Simulation summary

* rhombohedral Sn₂Ta₃Ti₃ in R32, #155, 119Sn Mössbauer parameters: DFT-r2SCAN Sn Mössbauer isomer shift with respect to CaSnO₃ or SnO₂ 1.39 mm/s, quadrupole splitting (QS) at the Sn site -0.03 mm/s, principal component of the electric field gradient at the tin site 0.35 ×10²¹ V/m², EFG asymmetry parameter η at the Sn site 0.00
* trigonal Sn₂MgCs₃Cl₉ in P-3m1, #164, 119Sn Mössbauer parameters: r2SCAN+rVV10 Sn Mössbauer isomer shift with respect to CaSnO₃ or SnO₂ 4.30 mm/s, quadrupole splitting (QS) at the Sn site 0.03 mm/s, principal component of the electric field gradient at the tin site -0.41 ×10²¹ V/m², EFG asymmetry parameter η at the Sn site 0.00
* tetragonal Sn₂Ba₅As in I4/mcm, #140, 119Sn Mössbauer parameters: DFT-r2SCAN Sn Mössbauer isomer shift with respect to CaSnO₃ or SnO₂ 1.93 mm/s, quadrupole splitting (QS) at the Sn site -1.60 mm/s, principal component of the electric field gradient at the tin site 19.1 ×10²¹ V/m², EFG asymmetry parameter η at the Sn site 0.29
* monoclinic SnAl₄S₇ in Pc, #7, 119Sn Mössbauer parameters: DFT-r2SCAN Sn Mössbauer isomer shift with respect to CaSnO₃ or SnO₂ 3.56 mm/s, quadrupole splitting (QS) at the Sn site 1.26 mm/s, principal component of the electric field gradient at the tin site -14.4 ×10²¹ V/m², EFG asymmetry parameter η at the Sn site 0.55
* Tl2CeSnTe4 in P2/m, 119Sn Mössbauer spectrum: r2SCAN+rVV10 Sn Mössbauer isomer shift with respect to CaSnO₃ or SnO₂ 3.13 mm/s, quadrupole splitting (QS) at the Sn site -0.31 mm/s, principal component of the electric field gradient at the tin site 3.67 ×10²¹ V/m², EFG asymmetry parameter η at the Sn site 0.24
* FeIn2SnO6 in P1, 119Sn Mössbauer spectrum: DFT-r2SCAN Sn Mössbauer isomer shift with respect to CaSnO₃ or SnO₂ 0.31 mm/s, quadrupole splitting (QS) at the Sn site -0.30 mm/s, principal component of the electric field gradient at the tin site 3.50 ×10²¹ V/m², EFG asymmetry parameter η at the Sn site 0.46
* cubic Sn₂Sr₆NS in Fm-3m, #225, 119Sn Mössbauer parameters: r2SCAN+rVV10 Sn Mössbauer isomer shift with respect to CaSnO₃ or SnO₂ 1.90 mm/s, quadrupole splitting (QS) at the Sn site 0.00 mm/s
* tetragonal SnCaSi₄O₁₀ in P4/ncc, #130, 119Sn Mössbauer parameters: DFT-r2SCAN Sn Mössbauer isomer shift with respect to CaSnO₃ or SnO₂ 3.44 mm/s, quadrupole splitting (QS) at the Sn site 0.62 mm/s, principal component of the electric field gradient at the tin site -7.43 ×10²¹ V/m², EFG asymmetry parameter η at the Sn site 0.00
* monoclinic EuSnP₂O₈ in C2/m, #12, 119Sn Mössbauer parameters: DFT-r2SCAN Sn Mössbauer isomer shift with respect to CaSnO₃ or SnO₂ -0.09 mm/s, quadrupole splitting (QS) at the Sn site 0.44 mm/s, principal component of the electric field gradient at the tin site -5.31 ×10²¹ V/m², EFG asymmetry parameter η at the Sn site 0.22
* RbSnSbI6 in P312, 119Sn Mössbauer spectrum: r2SCAN+rVV10 Sn Mössbauer isomer shift with respect to CaSnO₃ or SnO₂ 4.08 mm/s, quadrupole splitting (QS) at the Sn site 0.01 mm/s, principal component of the electric field gradient at the tin site -0.155 ×10²¹ V/m², EFG asymmetry parameter η at the Sn site 0.00
* hexagonal Sn₃ZnSc₅ in P6₃/mcm, #193, 119Sn Mössbauer parameters: DFT-r2SCAN Sn Mössbauer isomer shift with respect to CaSnO₃ or SnO₂ 1.78 mm/s, quadrupole splitting (QS) at the Sn site -0.82 mm/s, principal component of the electric field gradient at the tin site 9.53 ×10²¹ V/m², EFG asymmetry parameter η at the Sn site 0.47
* Sr2CdSnCl8 in P2/m, 119Sn Mössbauer spectrum: r2SCAN+rVV10 Sn Mössbauer isomer shift with respect to CaSnO₃ or SnO₂ 4.38 mm/s, quadrupole splitting (QS) at the Sn site -0.35 mm/s, principal component of the electric field gradient at the tin site 4.18 ×10²¹ V/m², EFG asymmetry parameter η at the Sn site 0.04
* rhombohedral Sn₃Ga₂ in R-3c, #167, 119Sn Mössbauer parameters: DFT-r2SCAN Sn Mössbauer isomer shift with respect to CaSnO₃ or SnO₂ 2.79 mm/s, quadrupole splitting (QS) at the Sn site -0.57 mm/s, principal component of the electric field gradient at the tin site 6.63 ×10²¹ V/m², EFG asymmetry parameter η at the Sn site 0.52
* SrPt2Sn2 in C2/m, 119Sn Mössbauer spectrum: DFT-r2SCAN Sn Mössbauer isomer shift with respect to CaSnO₃ or SnO₂ 1.81 mm/s, quadrupole splitting (QS) at the Sn site -1.18 mm/s, principal component of the electric field gradient at the tin site 14.2 ×10²¹ V/m², EFG asymmetry parameter η at the Sn site 0.11
* orthorhombic SnUTe₄ in Cmc2₁, #36, 119Sn Mössbauer parameters: r2SCAN+rVV10 Sn Mössbauer isomer shift with respect to CaSnO₃ or SnO₂ 3.35 mm/s, quadrupole splitting (QS) at the Sn site -0.54 mm/s, principal component of the electric field gradient at the tin site 6.06 ×10²¹ V/m², EFG asymmetry parameter η at the Sn site 0.69
* tetragonal Sn₂Pt₉Rh in P4/mmm, #123, 119Sn Mössbauer parameters: DFT-r2SCAN Sn Mössbauer isomer shift with respect to CaSnO₃ or SnO₂ 1.32 mm/s, quadrupole splitting (QS) at the Sn site 0.02 mm/s, principal component of the electric field gradient at the tin site -0.27 ×10²¹ V/m², EFG asymmetry parameter η at the Sn site 0.00
* tetragonal Sn₂AuMgBa in I-4m2, #119, 119Sn Mössbauer parameters: DFT-r2SCAN Sn Mössbauer isomer shift with respect to CaSnO₃ or SnO₂ 1.96 mm/s, quadrupole splitting (QS) at the Sn site 1.29 mm/s, principal component of the electric field gradient at the tin site -15.2 ×10²¹ V/m², EFG asymmetry parameter η at the Sn site 0.39
* orthorhombic SnCdSBr₂ in Cmcm, #63, 119Sn Mössbauer parameters: r2SCAN+rVV10 Sn Mössbauer isomer shift with respect to CaSnO₃ or SnO₂ 3.70 mm/s, quadrupole splitting (QS) at the Sn site -1.41 mm/s, principal component of the electric field gradient at the tin site 16.1 ×10²¹ V/m², EFG asymmetry parameter η at the Sn site 0.60
* tetragonal MoSnMnO₆ in P4₂nm, #102, 119Sn Mössbauer parameters: DFT-r2SCAN Sn Mössbauer isomer shift with respect to CaSnO₃ or SnO₂ 0.17 mm/s, quadrupole splitting (QS) at the Sn site 0.80 mm/s, principal component of the electric field gradient at the tin site -8.43 ×10²¹ V/m², EFG asymmetry parameter η at the Sn site 0.95
* hexagonal SnAgPr in P6₃mc, #186, 119Sn Mössbauer parameters: DFT-r2SCAN Sn Mössbauer isomer shift with respect to CaSnO₃ or SnO₂ 1.79 mm/s, quadrupole splitting (QS) at the Sn site -0.46 mm/s, principal component of the electric field gradient at the tin site 5.54 ×10²¹ V/m², EFG asymmetry parameter η at the Sn site 0.00
* Na2Sn(PO4)2 in P-3, 119Sn Mössbauer spectrum: DFT-r2SCAN Sn Mössbauer isomer shift with respect to CaSnO₃ or SnO₂ -0.17 mm/s, quadrupole splitting (QS) at the Sn site 0.15 mm/s, principal component of the electric field gradient at the tin site -1.77 ×10²¹ V/m², EFG asymmetry parameter η at the Sn site 0.00
* hexagonal Sn₂Rh₄YLa in P-6m2, #187, 119Sn Mössbauer parameters: DFT-r2SCAN Sn Mössbauer isomer shift with respect to CaSnO₃ or SnO₂ 1.62 mm/s, quadrupole splitting (QS) at the Sn site -1.20 mm/s, principal component of the electric field gradient at the tin site 14.5 ×10²¹ V/m², EFG asymmetry parameter η at the Sn site 0.00
* monoclinic SnNa₂Se₃ in C2/m, #12, 119Sn Mössbauer parameters: r2SCAN+rVV10 Sn Mössbauer isomer shift with respect to CaSnO₃ or SnO₂ 1.34 mm/s, quadrupole splitting (QS) at the Sn site 0.06 mm/s, principal component of the electric field gradient at the tin site -0.74 ×10²¹ V/m², EFG asymmetry parameter η at the Sn site 0.12
* tetragonal SnSr₂BaN in P4/mmm, #123, 119Sn Mössbauer parameters: r2SCAN+rVV10 Sn Mössbauer isomer shift with respect to CaSnO₃ or SnO₂ 1.92 mm/s, quadrupole splitting (QS) at the Sn site 0.23 mm/s, principal component of the electric field gradient at the tin site -2.76 ×10²¹ V/m², EFG asymmetry parameter η at the Sn site 0.00